Formula & System & Method & Length of its Cl-Al bond to the surface (before the kick) [Å] & Bader charge of the kicked Cl (before the kick) [e] & Mean Bader charge of the Al bonded to it (before the kick) [e] \\
\hline
chlorinated α-Al2O3(0001), with 5.1 terminal Cl and 5.1 bridging OH per nm² & recoil ejection of Cl from the surface, kick along the outward normal to the Cl atom, which has 1 Cl-Al bond to the surface and is outermost, 1.37 nm² cell at 0 K & r2SCAN & 2.09 & -0.79 & 2.45 \\
initially adsorbate-free Al(111) slab with Cl added at an areal density of 3.6 nm⁻² & recoil ejection of Cl from the surface, kick along the outward normal to the Cl atom, which has 1 Cl-Al bond to the surface and is outermost, 0.83 nm² cell at 0 K & r2SCAN & 2.12 & -0.80 & 1.52 \\